[transition-state theory on PBEsol with r2SCAN+rVV10's prefactor] Ru/Pt(111) (single Ru adatom, 0.25 ML C) (remark: not checked against measurements; the added element's arrangement is assumed): hopping rate per path in the easiest direction at 25 °C = 4.2e-15 s⁻¹, hopping rate per path in the easiest direction at 100 °C = 1.2e-09 s⁻¹, hopping rate per path in the easiest direction at 250 °C = 0.0021 s⁻¹, hopping rate per path in the easiest direction at 400 °C = 6.2 s⁻¹
[transition-state theory on PBEsol] F_1 on Ir(110) (remark: the same calculation in r2SCAN+rVV10 missed its lab check on barriers): hopping rate per path in the easiest direction at 25 °C = 1.5e+09 s⁻¹, hopping rate per path in the easiest direction at 100 °C = 7.3e+09 s⁻¹, hopping rate per path in the easiest direction at 250 °C = 4.4e+10 s⁻¹, hopping rate per path in the easiest direction at 400 °C = 1.2e+11 s⁻¹